GdFClI (space group R3m) was studied in HSE06+D3(BJ), where its elastic constant C$_{44}$ equals 9.75 GPa, its highest spin moment of any atom equals 6.957 Bohr magnetons and its Poisson's ratio (Hill) equals 0.281.
rhombohedral In$_7$P$_2$As$_2$Sb$_3$ (space group R3m) was studied in GGA-PBEsol, where its elastic constant C$_{44}$ equals 21.01 GPa, its Poisson's ratio (Hill) equals 0.304, its H$_V$ (empirical estimate) equals 3.469 GPa, its longitudinal wave velocity of the polycrystalline aggregate equals 3.866 km/s, its polycrystalline shear wave velocity equals 2.053 km/s and its θ$_D$ from the mean sound velocity equals 219.7 K.
Within PET-MAD-S 1.6 (machine-learned potential), trigonal CaMg$_2$AsP (space group P$\bar{3}$m1) (2 + 2 superlattice) is found to have an elastic constant C$_{44}$ of 44.60 GPa, a Poisson's ratio (Hill) of 0.187, a longitudinal wave velocity of the polycrystalline aggregate of 6.180 km/s, a polycrystalline shear wave velocity of 3.836 km/s and a θ$_D$ from the mean sound velocity of 446.6 K.
MgZnGeSiP4 (space group I-4) was studied in SevenNet-l3i5 (machine-learned potential), where its elastic constant C$_{44}$ equals 37.76 GPa, its ω$_{max}$(Γ) of the simulation cell equals 422.7 cm^-1, its Poisson's ratio (Hill) equals 0.318, its longitudinal wave velocity of the polycrystalline aggregate equals 5.918 km/s, its polycrystalline shear wave velocity equals 3.059 km/s and its θ$_D$ from the mean sound velocity equals 369.6 K.
trigonal Pb$_2$P$_2$Te$_5$ (space group P$\bar{3}$m1) was studied in rVV10, where its elastic constant C$_{44}$ equals 38.50 GPa and its Poisson's ratio (Hill) equals 0.249.
Within PET-MAD-S 1.6 (machine-learned potential), Cu2ScAlO4 (space group R-3m) (1 + 1 superlattice) is found to have an elastic constant C$_{44}$ of 32.18 GPa, a Poisson's ratio (Hill) of 0.325, a longitudinal wave velocity of the polycrystalline aggregate of 7.194 km/s, a polycrystalline shear wave velocity of 3.660 km/s and a θ$_D$ from the mean sound velocity of 543.8 K.
Within PET-OMat-S (machine-learned potential), hexagonal YMoB$_4$ (space group P6/mmm) is found to have an elastic constant C$_{44}$ of 212.3 GPa, a Poisson's ratio (Hill) of 0.183, a longitudinal wave velocity of the polycrystalline aggregate of 8.704 km/s, a polycrystalline shear wave velocity of 5.421 km/s and a θ$_D$ from the mean sound velocity of 821.5 K.
Within PET-OMAD-S+D3(BJ) (machine-learned potential), InSbSSe2 (space group P3m1) is found to have an elastic constant C$_{44}$ of 16.71 GPa and a Poisson's ratio (Hill) of 0.311.
NaAsSe2 (space group R-3m) was studied in PET-OMat-S (machine-learned potential), where its elastic constant C$_{44}$ equals 21.47 GPa, its Poisson's ratio (Hill) equals 0.252, its longitudinal wave velocity of the polycrystalline aggregate equals 3.979 km/s, its polycrystalline shear wave velocity equals 2.292 km/s and its θ$_D$ from the mean sound velocity equals 263.8 K.
Within PET-OMAD-S (machine-learned potential), trigonal CsLiNiF$_6$ (space group P312) is found to have an elastic constant C$_{44}$ of 11.98 GPa, a Poisson's ratio (Hill) of 0.307, a longitudinal wave velocity of the polycrystalline aggregate of 3.439 km/s, a polycrystalline shear wave velocity of 1.815 km/s and a θ$_D$ from the mean sound velocity of 239.0 K.
rhombohedral Pb$_3$CdS$_2$Se$_2$ (space group R$\bar{3}$m) was studied in MACE-MPA-0 (machine-learned potential), where its elastic constant C$_{44}$ equals 24.26 GPa, its Poisson's ratio (Hill) equals 0.369, its longitudinal wave velocity of the polycrystalline aggregate equals 3.078 km/s, its polycrystalline shear wave velocity equals 1.403 km/s and its θ$_D$ from the mean sound velocity equals 157.4 K.
cubic TiMoNbIr (space group F$\bar{4}$3m) was studied in GGA-PBEsol, where its elastic constant C$_{44}$ equals 90.07 GPa, its free-carrier plasma energy averaged over all directions equals 3.572 eV, its (ρλ)_avg over directions equals 14.64 10⁻¹⁶ Ω m², its Poisson's ratio (Hill) equals 0.311, its longitudinal wave velocity of the polycrystalline aggregate equals 5.726 km/s and its polycrystalline shear wave velocity equals 2.999 km/s.
Within PET-OMAD-S (machine-learned potential), tetragonal TiRuAuSn (space group I$\bar{4}$m2) is found to have an elastic constant C$_{44}$ of 50.20 GPa, a Poisson's ratio (Hill) of 0.367, a longitudinal wave velocity of the polycrystalline aggregate of 4.488 km/s, a polycrystalline shear wave velocity of 2.059 km/s and a θ$_D$ from the mean sound velocity of 273.1 K.
rhombohedral YIn$_3$Cu$_4$O$_8$ (space group R$\bar{3}$m) was studied in PET-OMAD-S (machine-learned potential), where its elastic constant C$_{44}$ equals 15.28 GPa, its ω$_{max}$(Γ) of the simulation cell equals 662.9 cm^-1, its mixing enthalpy with respect to R$\bar{3}$m YCuO$_2$ and R$\bar{3}$m InCuO$_2$ equals 21.15 meV per atom, its Poisson's ratio (Hill) equals 0.380, its longitudinal wave velocity of the polycrystalline aggregate equals 5.343 km/s and its polycrystalline shear wave velocity equals 2.348 km/s.
Within GGA-PBEsol, Ge2Sn3 (space group R3m) is found to have an elastic constant C$_{44}$ of 24.35 GPa, a Poisson's ratio (Hill) of 0.280, a H$_V$ (empirical estimate) of 3.830 GPa, a longitudinal wave velocity of the polycrystalline aggregate of 3.861 km/s, a polycrystalline shear wave velocity of 2.134 km/s and a θ$_D$ from the mean sound velocity of 228.1 K.
HgGaAlSe4 (space group I-4) was studied in PET-OMAD-S+D3(BJ) (machine-learned potential), where its elastic constant C$_{44}$ equals 31.98 GPa, its ω$_{max}$(Γ) of the simulation cell equals 386.3 cm^-1, its Poisson's ratio (Hill) equals 0.280, its longitudinal wave velocity of the polycrystalline aggregate equals 3.397 km/s, its polycrystalline shear wave velocity equals 1.879 km/s and its θ$_D$ from the mean sound velocity equals 215.9 K.
cubic MnRuRhGe (space group F$\bar{4}$3m) was studied in HSE, where its elastic constant C$_{44}$ equals 112.5 GPa, its highest spin moment of any atom equals 4.117 Bohr magnetons, its Poisson's ratio (Hill) equals 0.287, its longitudinal wave velocity of the polycrystalline aggregate equals 5.925 km/s, its polycrystalline shear wave velocity equals 3.239 km/s and its θ$_D$ from the mean sound velocity equals 450.6 K.
Within PET-OMat-S (machine-learned potential), tetragonal ZrNi$_5$As (space group P4/mmm) is found to have an elastic constant C$_{44}$ of 65.56 GPa, a Poisson's ratio (Hill) of 0.345, a longitudinal wave velocity of the polycrystalline aggregate of 5.373 km/s, a polycrystalline shear wave velocity of 2.615 km/s and a θ$_D$ from the mean sound velocity of 369.0 K.
rhombohedral Ba$_2$AuCuAl$_6$ (space group R$\bar{3}$m) was studied in PET-OMat-S (machine-learned potential), where its elastic constant C$_{44}$ equals 24.25 GPa, its Poisson's ratio (Hill) equals 0.335, its longitudinal wave velocity of the polycrystalline aggregate equals 4.099 km/s, its polycrystalline shear wave velocity equals 2.042 km/s and its θ$_D$ from the mean sound velocity equals 237.4 K.
CaHfCu4Al2 (space group P-6m2) was studied in MACE-MPA-0 (machine-learned potential), where its elastic constant C$_{44}$ equals 41.98 GPa, its Poisson's ratio (Hill) equals 0.265, its longitudinal wave velocity of the polycrystalline aggregate equals 4.486 km/s, its polycrystalline shear wave velocity equals 2.536 km/s and its θ$_D$ from the mean sound velocity equals 327.6 K.
tetragonal ZrPtO$_4$ (space group I4$_1$md) was studied in SevenNet-l3i5 (machine-learned potential), where its elastic constant C$_{44}$ equals 64.73 GPa, its Poisson's ratio (Hill) equals 0.367, its longitudinal wave velocity of the polycrystalline aggregate equals 6.090 km/s, its polycrystalline shear wave velocity equals 2.789 km/s and its θ$_D$ from the mean sound velocity equals 403.7 K.
rhombohedral Cd$_2$Hg$_5$Te$_7$ (space group R3m) was studied in Stillinger-Weber (force field), where its elastic constant C$_{44}$ equals 14.29 GPa, its Poisson's ratio (Hill) equals 0.333, its longitudinal wave velocity of the polycrystalline aggregate equals 2.922 km/s, its polycrystalline shear wave velocity equals 1.461 km/s and its θ$_D$ from the mean sound velocity equals 150.9 K.
tetragonal ZrAgSn (space group I4mm) was studied in GGA-PBEsol, where its elastic constant C$_{44}$ equals 36.80 GPa, its free-carrier plasma energy averaged over all directions equals 4.528 eV, its unscreened plasma energy in the basal plane equals 5.066 eV, its Drude ħω_p (c-axis component) equals 3.190 eV, its (ρλ)_avg over directions equals 12.71 10⁻¹⁶ Ω m² and its (ρλ)_ab equals 10.26 10⁻¹⁶ Ω m².
Within PET-OMat-S (machine-learned potential), NaAlBiH (space group P63mc) is found to have an elastic constant C$_{44}$ of 8.22 GPa, a Poisson's ratio (Hill) of 0.287, a longitudinal wave velocity of the polycrystalline aggregate of 2.775 km/s, a polycrystalline shear wave velocity of 1.516 km/s and a θ$_D$ from the mean sound velocity of 173.6 K.
In5P3Sb2 (space group R3m) was studied in PET-OMAD-S (machine-learned potential), where its elastic constant C$_{44}$ equals 21.58 GPa, its Poisson's ratio (Hill) equals 0.308, its H$_V$ (empirical estimate) equals 3.507 GPa, its longitudinal wave velocity of the polycrystalline aggregate equals 3.999 km/s, its polycrystalline shear wave velocity equals 2.105 km/s and its θ$_D$ from the mean sound velocity equals 228.5 K.
tetragonal Al$_3$PAs$_2$ (space group I$\bar{4}$m2) was studied in PET-MAD-S 1.6 (machine-learned potential), where its elastic constant C$_{44}$ equals 55.10 GPa, its Poisson's ratio (Hill) equals 0.252, its H$_V$ (empirical estimate) equals 6.377 GPa, its longitudinal wave velocity of the polycrystalline aggregate equals 6.231 km/s, its polycrystalline shear wave velocity equals 3.590 km/s and its θ$_D$ from the mean sound velocity equals 422.9 K.
Within Stillinger-Weber (force field), trigonal CdZn$_3$S$_2$Se$_2$ (space group P3m1) is found to have an elastic constant C$_{44}$ of 30.11 GPa, a Poisson's ratio (Hill) of 0.301, a longitudinal wave velocity of the polycrystalline aggregate of 4.897 km/s, a polycrystalline shear wave velocity of 2.611 km/s and a θ$_D$ from the mean sound velocity of 307.8 K.
hexagonal AgCu$_2$Al (space group P$\bar{6}$m2) was studied in EAM (force field), where its elastic constant C$_{44}$ equals 23.43 GPa, its Poisson's ratio (Hill) equals 0.378, its longitudinal wave velocity of the polycrystalline aggregate equals 4.367 km/s, its polycrystalline shear wave velocity equals 1.937 km/s and its θ$_D$ from the mean sound velocity equals 266.1 K.
Within PET-OMat-S (machine-learned potential), tetragonal HfCo$_2$Au (space group P4/mmm) is found to have an elastic constant C$_{44}$ of 112.5 GPa, a Poisson's ratio (Hill) of 0.275, a longitudinal wave velocity of the polycrystalline aggregate of 4.516 km/s, a polycrystalline shear wave velocity of 2.517 km/s and a θ$_D$ from the mean sound velocity of 342.9 K.
Within PET-OMat-S (machine-learned potential), rhombohedral CsRb$_2$WO$_3$F$_3$ (space group R3) is found to have an elastic constant C$_{44}$ of 14.86 GPa, an ω$_{max}$(Γ) of the simulation cell of 852.4 cm^-1, a mixing enthalpy with respect to R3 Rb$_3$WO$_3$F$_3$ and R3 Cs$_3$WO$_3$F$_3$ of -6.054 meV per atom, a Poisson's ratio (Hill) of 0.304, a longitudinal wave velocity of the polycrystalline aggregate of 3.167 km/s and a polycrystalline shear wave velocity of 1.680 km/s.
Zn2Ni3Si (space group R-3m) was studied in PET-OMat-S (machine-learned potential), where its elastic constant C$_{44}$ equals 65.80 GPa, its Poisson's ratio (Hill) equals 0.303, its longitudinal wave velocity of the polycrystalline aggregate equals 5.661 km/s, its polycrystalline shear wave velocity equals 3.008 km/s and its θ$_D$ from the mean sound velocity equals 432.6 K.
CsGeSbBr6 (space group P312) was studied in MACE-MPA-0 (machine-learned potential), where its elastic constant C$_{44}$ equals 3.93 GPa, its Poisson's ratio (Hill) equals 0.330, its longitudinal wave velocity of the polycrystalline aggregate equals 2.192 km/s, its polycrystalline shear wave velocity equals 1.104 km/s and its θ$_D$ from the mean sound velocity equals 104.6 K.